Simulation summary

Task: estimate the r2SCAN result for rhombohedral Sr2Pt6BP in R-3m, #166.
Answer: states at the Fermi level per eV per atom of its element (Sr 4d) 0.15, states at the Fermi level per eV per atom of its element (Pt 5d) 0.30, states at the Fermi level per eV per atom of its element (B 2p) 0.15 and states at the Fermi level per eV per atom of its element (P 3p) 0.37

Q: What does r2SCAN give for hexagonal Re3N (rhenium nitride) in P-6m2, #187?
A: The states at the Fermi level per eV per atom of its element (Re 5d) is 0.51 and the states at the Fermi level per eV per atom of its element (N 2p) is 0.093.